Within r2SCAN on r2SCAN+rVV10 geometries, a freestanding Hf₀.₅Zr₀.₅O₂ membrane with (1̄11) faces and 6 cation layers, derived from the monoclinic P21/c polymorph (Hf and Zr in alternate planes, bare, doped with 1 Si for Hf per 44 Å² cell, dopants in the second cation layer) (remark: the same calculation in r2SCAN+rVV10 missed its lab check) is found to have a segregation energy E_seg with respect to the middle of the film (negative values favor segregation) of -0.019 eV per Si. a freestanding HfO₂ membrane with (1̄11) faces and 6 cation layers, derived from the monoclinic P21/c polymorph (bare, doped with 1 Si for Hf per 44 Å² cell, dopants in the second cation layer) was studied in PBEsol on r2SCAN+rVV10 geometries (remark: the same calculation in r2SCAN+rVV10 missed its lab check), where its segregation energy E_seg with respect to the middle of the film (negative values favor segregation) equals -0.051 eV per Si.